First-principles data

With r²SCAN, we obtain for Sb(Ge) in Ge2N4Si (No. 122) (1 out of 8) a lattice parameter a of 6.837 angstrom, a c of 6.622 angstrom, a mean distance between the dopant and its 4 nearest neighbours of 2.078 angstrom and a change in cell volume per atom of 3.501 %.
Calculations on the GeSn (110) surface (No. 216) (8.6 Å layer with hydrogen surface passivation) with GGA-PBE yield an electron affinity of 4.0 eV.